According to PBEsol, Cd2ScIn3O8 (R-3m) has a harmonic mean of the directional hole effective masses of 1.316 m_0, a G_VRH of 46.08 GPa, a Hill Young's modulus E_H of 124.8 GPa, a highest Gamma-point phonon wavenumber of the calculated cell of 589.9 1/cm, an enthalpy of mixing ΔH_mix from the Fd-3m end members CdIn2O4 and CdSc2O4 of 20.17 meV atom⁻¹ and a ν (Hill average) of 0.354.